Calculated properties

DFT (r2SCAN) run on Co2Ni2Cu (P-3m1), (0001) surface finished: surface energy γ = 1.69 J/m^2
r2SCAN+rVV10 run on Sc5Al2Ge2 (Pnma), (010) surface finished: surface energy γ = 1.63 J/m^2